compound; space group; system; theory; remark; result
ScBi2FeO6; C2/m; lattice fixed to that of RuBi2FeO6; DFT (PBEsol); doubtful; density of states within about 0.2 eV of the Fermi energy 0.356 states/eV per atom
HfNbO4; Pc; lattice fixed to that of HfVO4; RPBE; -; theoretical bandgap energy 0.00 eV
ordered In0.5Al0.5Sb; P3m1; uniaxial strain ∥ [11-20]: +1.5%; DFT (PBEsol); -; "energy relative to the unstrained structure 1.436 meV atom⁻¹; applied uniaxial stress (σ > 0 for tension) 0.966 GPa"
ZrPtS4; P2/m; -; vdW-DF-cx; -; cell volume per atom 19.6 Å^3/atom
cubic LaAlO3; -; +2% isotropic strain within the (111) plane; PBE+D4; doubtful; hole conductivity effective mass (directional harmonic mean) 0.932 m₀
PdNi3Si8; Cmmm; -; DFT (PBE); -; cell volume per atom 14.2 Å^3/atom
Ni3PdSi4; Pm; uniaxial strain ∥ [010]: +1.2%; MACE-MPA-0 (machine-learned potential); -; "energy relative to the unstrained structure 0.352 meV atom⁻¹; applied uniaxial stress (σ > 0 for tension) 0.734 GPa"
TaNbAsP; Cm; -; DFT (PBE); -; "shortest As–X distance (X in the first shell) 2.608 Å; first-shell As bond distance (max.) 2.629 Å"